crystal	theory	remark	segregation energy from the same defect in bulk TiN (negative if bound) [eV]
diffusion of the N vacancy along the Σ11 (113)[1-10] symmetric tilt grain boundary in rock-salt TiN	r2SCAN meta-GGA	not checked against measurements	0.10